First-principles data

rhombohedral KNbO3 (R3m, no. 160), under biaxial strain of +2% in the (0001) plane by DFT-HSE06 => theoretical energy gap 3.71 eV
MgCN2 (R-3m, no. 166), under biaxial strain of +0.5% in the (11-20) plane by DFT-HSE06 => theoretical energy gap 5.07 eV
KLiMgO2 (C2/m, no. 12) by optB86b-vdW => theoretical energy gap 3.58 eV
Ag2HgSnSeS3 (Cm) by DFT-r2SCAN => theoretical energy gap 0.19 eV